Relaxed structures from a DFT study of RuCp2 adsorbed on AlN(0001), with NH2 on three in four of the top Al atoms and NH3 on the rest

They can include metastable forms and reference structures, such as a clean host or a free molecule. Learned potentials proposed many of the starting structures, and made any amorphous part.

A slab (Al48C10H46N60Ru), relaxed in r2SCAN+rVV10 with the first 57 atoms held:
165
Lattice="10.7517 0 0 -5.3759 9.3113 0 0 0 33" pbc="T T F"
H 1.787 0.009 5
H -0.886 1.552 5
H 1.786 3.095 5
H 7.163 3.113 5
H 4.49 4.656 5
H 1.787 6.216 5
H 7.163 6.199 5
H -0.885 7.759 5
H 1.787 9.303 5
N 7.169 0.002 6.022
N 4.48 1.552 6.023
N 9.854 1.552 6.022
N 1.793 3.106 6.022
N 7.169 3.103 6.022
N -0.896 4.656 6.023
N 4.478 4.656 6.022
N -3.583 6.209 6.023
N 1.793 6.206 6.022
N -0.897 7.76 6.023
N 4.48 7.759 6.023
N -3.583 9.31 6.023
Al 3.621 0.063 6.587
Al 0.896 1.552 6.617
Al 6.199 1.552 6.587
Al 3.62 3.041 6.587
Al -1.755 3.167 6.587
Al 0.823 4.656 6.587
Al 6.272 4.656 6.617
Al -1.755 6.144 6.587
Al 3.62 6.271 6.587
Al 0.896 7.76 6.617
Al 6.199 7.759 6.587
Al 3.621 9.248 6.587
N 3.584 0 8.482
N 8.96 0 8.482
N 0.896 1.552 8.482
N 6.272 1.552 8.482
N -1.792 3.104 8.482
N 3.584 3.104 8.482
N 0.896 4.656 8.482
N 6.272 4.656 8.482
N -1.792 6.207 8.482
N 3.584 6.207 8.482
N -4.48 7.759 8.482
N 0.896 7.759 8.482
Al 1.792 0 9.07
Al 7.168 0 9.07
Al -0.896 1.552 9.07
Al 4.48 1.552 9.07
Al 1.792 3.104 9.07
Al 7.168 3.104 9.07
Al -0.896 4.656 9.07
Al 4.48 4.656 9.07
Al -3.584 6.207 9.07
Al 1.792 6.207 9.07
Al -0.896 7.759 9.07
Al 4.48 7.759 9.07
N 1.791 0.007 10.945
N 7.162 6.203 10.945
N -0.889 7.757 10.945
N -0.892 1.548 10.952
N 4.481 1.554 10.958
N 1.787 3.103 10.951
N 7.169 3.108 10.951
N -0.894 4.654 10.958
N 4.483 4.651 10.95
N 1.794 6.212 10.951
N 4.478 7.759 10.957
N 1.788 9.309 10.952
Al 8.954 0.003 11.567
Al 0.895 1.554 11.583
Al 6.278 1.556 11.567
Al 3.576 3.107 11.566
Al 8.96 3.096 11.567
Al 0.904 4.661 11.567
Al 6.27 4.653 11.582
Al -1.798 6.211 11.552
Al 3.586 6.199 11.566
Al -4.474 7.763 11.551
Al 0.898 7.759 11.582
Al -1.792 9.304 11.552
N -1.805 6.211 13.426
N -4.47 7.768 13.426
N -1.789 9.298 13.427
N 0.896 1.554 13.462
N 6.275 1.564 13.451
N -1.784 3.094 13.451
N 3.564 3.1 13.451
N 0.903 4.674 13.453
N 6.27 4.653 13.46
N 3.598 6.193 13.451
N 0.897 7.758 13.461
N 3.573 9.307 13.452
Al 4.474 1.546 13.966
Al -0.899 4.663 13.966
Al 4.49 7.757 13.969
Al 1.802 0.004 14.062
Al 7.154 0.004 14.086
Al 9.858 1.538 14.091
Al 1.77 3.11 14.087
Al 7.179 3.112 14.092
Al 4.486 4.631 14.086
Al 1.811 6.225 14.086
Al 7.159 6.213 14.057
Al -0.899 7.749 14.063
N 1.877 0.093 15.924
N 7.006 0.063 15.933
N 9.896 1.385 15.935
N 4.421 1.459 15.893
N 1.587 3.162 15.93
N 7.295 3.219 15.936
N 4.535 4.443 15.927
N -0.932 4.745 15.894
N 7.041 6.23 15.918
N 1.958 6.366 15.928
N -0.833 7.619 15.918
N 4.584 7.752 15.901
H 1.022 0.549 16.242
H 5.209 0.875 16.2
H 3.519 1.011 16.162
H -1.829 4.362 16.216
H 7.076 5.259 16.229
H -0.852 5.752 16.16
H 5.418 7.192 16.176
H -0.01 8.127 16.239
H 4.69 8.726 16.212
H 4.513 2.402 16.279
H -0.159 4.184 16.263
H 3.713 7.354 16.265
H 7.19 0.939 16.399
H 9.063 1.117 16.437
H 7.967 2.66 16.439
H 1.793 4.031 16.403
H 3.685 4.178 16.404
H 2.595 5.749 16.411
H -2.921 6.666 16.379
H -3.519 8.502 16.386
H -0.336 2.077 16.461
H 1.893 2.392 16.51
H 6.441 3.312 16.471
H 5.052 5.09 16.507
H 1.137 6.516 16.5
H -1.59 8.025 16.454
H 2.008 8.601 16.466
H 3.032 0.151 18.259
H -2.495 5.783 18.338
H 0.357 9.299 18.277
H 0.209 5.672 18.399
C 5.092 0.042 19.145
C 3.665 0.12 19.135
C -1.873 5.795 19.22
C -0.446 5.732 19.255
Ru -1.096 7.604 20.161
C 5.525 0.044 20.507
C 3.218 0.167 20.491
C -0.035 5.76 20.623
C -2.343 5.864 20.568
H 6.548 -0.001 20.847
H 2.191 0.233 20.817
H -3.376 5.915 20.876
H 0.983 5.721 20.979
C 4.367 0.12 21.339
C -1.208 5.842 21.434
H 4.361 0.144 22.417
H -1.231 5.877 22.512

A slab (Al48C10H46N60Ru), relaxed in r2SCAN+rVV10 with the first 57 atoms held:
165
Lattice="10.7517 0 0 -5.3759 9.3113 0 0 0 33" pbc="T T F"
H 1.787 0.009 5
H -0.886 1.552 5
H 1.786 3.095 5
H 7.163 3.113 5
H 4.49 4.656 5
H 1.787 6.216 5
H 7.163 6.199 5
H -0.885 7.759 5
H 1.787 9.303 5
N 7.169 0.002 6.022
N 4.48 1.552 6.023
N 9.854 1.552 6.022
N 1.793 3.106 6.022
N 7.169 3.103 6.022
N -0.896 4.656 6.023
N 4.478 4.656 6.022
N -3.583 6.209 6.023
N 1.793 6.206 6.022
N -0.897 7.76 6.023
N 4.48 7.759 6.023
N -3.583 9.31 6.023
Al 3.621 0.063 6.587
Al 0.896 1.552 6.617
Al 6.199 1.552 6.587
Al 3.62 3.041 6.587
Al -1.755 3.167 6.587
Al 0.823 4.656 6.587
Al 6.272 4.656 6.617
Al -1.755 6.144 6.587
Al 3.62 6.271 6.587
Al 0.896 7.76 6.617
Al 6.199 7.759 6.587
Al 3.621 9.248 6.587
N 3.584 0 8.482
N 8.96 0 8.482
N 0.896 1.552 8.482
N 6.272 1.552 8.482
N -1.792 3.104 8.482
N 3.584 3.104 8.482
N 0.896 4.656 8.482
N 6.272 4.656 8.482
N -1.792 6.207 8.482
N 3.584 6.207 8.482
N -4.48 7.759 8.482
N 0.896 7.759 8.482
Al 1.792 0 9.07
Al 7.168 0 9.07
Al -0.896 1.552 9.07
Al 4.48 1.552 9.07
Al 1.792 3.104 9.07
Al 7.168 3.104 9.07
Al -0.896 4.656 9.07
Al 4.48 4.656 9.07
Al -3.584 6.207 9.07
Al 1.792 6.207 9.07
Al -0.896 7.759 9.07
Al 4.48 7.759 9.07
N 1.791 0.008 10.945
N 7.162 6.203 10.945
N -0.889 7.757 10.945
N 7.163 -0.001 10.952
N -0.893 1.55 10.951
N 4.481 1.555 10.958
N 1.787 3.104 10.951
N 7.169 3.109 10.952
N -0.894 4.654 10.958
N 4.484 4.652 10.951
N 1.794 6.213 10.951
N 4.477 7.759 10.957
Al 8.953 0.004 11.567
Al 0.895 1.555 11.582
Al 6.278 1.556 11.567
Al 3.575 3.107 11.567
Al 8.96 3.097 11.568
Al 0.903 4.662 11.568
Al 6.271 4.654 11.583
Al -1.797 6.212 11.553
Al 3.585 6.199 11.566
Al -4.474 7.763 11.55
Al 0.898 7.76 11.582
Al -1.792 9.305 11.551
N -1.804 6.212 13.427
N -4.471 7.77 13.424
N -1.788 9.299 13.426
N 0.895 1.556 13.461
N 6.275 1.565 13.452
N -1.784 3.095 13.452
N 3.564 3.1 13.452
N 0.902 4.676 13.453
N 6.271 4.656 13.462
N 3.598 6.193 13.451
N 0.898 7.76 13.461
N 3.572 9.309 13.451
Al 4.474 1.546 13.969
Al -0.9 4.664 13.969
Al 4.489 7.759 13.965
Al 1.801 0.005 14.057
Al 7.155 0.006 14.089
Al 9.858 1.539 14.092
Al 1.768 3.112 14.088
Al 7.179 3.114 14.091
Al 4.486 4.632 14.086
Al 1.811 6.226 14.086
Al 7.159 6.218 14.06
Al -0.897 7.75 14.061
N 1.877 0.107 15.914
N 7.001 0.06 15.934
N 9.888 1.38 15.936
N 4.416 1.468 15.9
N 1.581 3.165 15.929
N 7.291 3.223 15.937
N 4.527 4.437 15.929
N -0.942 4.751 15.898
N 7.017 6.224 15.916
N 1.954 6.365 15.929
N -0.839 7.637 15.921
N 4.577 7.753 15.896
H 1.022 0.558 16.238
H 5.202 0.886 16.217
H 3.507 1.024 16.159
H -1.839 4.369 16.219
H 7.056 5.25 16.215
H -0.866 5.757 16.161
H 5.409 7.184 16.165
H -0.024 8.166 16.23
H 4.689 8.729 16.2
H 4.505 2.419 16.269
H -0.17 4.195 16.277
H 3.703 7.362 16.26
H 7.173 0.927 16.42
H 9.053 1.101 16.428
H 7.954 2.65 16.437
H 1.772 4.031 16.412
H 3.666 4.181 16.39
H 2.593 5.743 16.403
H -2.999 6.676 16.446
H -1.612 8.063 16.419
H -3.486 8.534 16.409
H -0.354 2.069 16.475
H 1.868 2.391 16.513
H 6.429 3.306 16.461
H 5.032 5.094 16.509
H 1.13 6.492 16.501
H 1.979 8.589 16.47
H -0.906 6.656 18.256
H 2.641 0.504 18.42
H 7.571 5.209 18.418
H 5.737 8.388 18.391
C -1.387 6.329 19.166
C 2.118 0.138 19.29
C -2.595 5.567 19.25
C -4.469 8.692 19.271
Ru -2.9 7.503 20.212
C -0.942 6.595 20.497
C -2.894 5.365 20.632
C -4.837 8.411 20.623
C 2.5 0.324 20.654
H -0.055 7.147 20.77
H 5.044 7.86 20.943
H 3.37 0.86 21.001
H 7.012 4.823 21.024
C -1.872 5.999 21.403
C -3.852 8.995 21.478
H -1.812 6.021 22.48
H -3.849 8.962 22.556
